With r²SCAN+rVV10, we obtain for an N atom (in C6H18N3Ti; bonded to 2 C and Ti, and to W of the surface) of the adsorbed product of the step Ti(NMe2)4 → Ti(NMe2)3* + NMe2* on W(110) slab with a p(2×1) array of O adatoms in threefold-coordinated hollows (½ monolayer) (surface coverage 0.88 nm⁻²) (remark: the product may have lower forms) a r(N-C) of 1.47 angstrom, a r(N-Ti) of 2.09 angstrom, a nitrogen–tungsten bond distance to the surface of 2.34 angstrom and a z coordinate relative to the highest non-hydrogen atom of the slab without adsorbate of 1.3 angstrom.

Calculations on a defect pair of substitutional carbon on the oxygen site and substitutional nitrogen on the oxygen site in α-Al₂O₃ (R3̄c, No. 167) (q = 0, point group C1) with DFT-r2SCAN yield a d(N–C) at the defect of 1.565 angstrom and a total magnetic moment (spin contribution) of 1 μ_B.